DFT results

YAg2Sn2 in I4/mmm by DFT (r2SCAN) -> reflectivity at 450 nm 45 %, reflectivity at 550 nm 50 %, reflectivity at 633 nm 53 %, reflectivity at 650 nm 53 %
La5Sn3Br in P63/mcm by DFT (r2SCAN) -> reflectivity at 450 nm 42 %, reflectivity at 550 nm 46 %, reflectivity at 633 nm 43 %, reflectivity at 650 nm 43 %